First-principles data

HSE06 predicts that a (1 0 0)-oriented surface of Au<sub>4</sub>Pd<sub>3</sub>Y (Immm) (7.9 Å thick film) has a work function of 4.40 eV.
PET-OMat-S (machine-learned potential) predicts that an isolated sheet of Ta<sub>2</sub>NiSe<sub>6</sub> (C2/m) (1-layer slab) (remark: doubtful: it includes the strain energy of another functional's geometry) has an energy of formation of -0.67 eV/atom.
HSE06 predicts that the (100) surface of MgPtIn4 (I4/mcm) (6.9 Å film) (remark: doubtful) has a density of states within about 0.2 eV of the Fermi level of 0.374 states/eV per atom.
PET-OMat-S (machine-learned potential) predicts that Na<sub>2</sub>KP (Fm-3m) has a volume of 24.0 Å³/atom.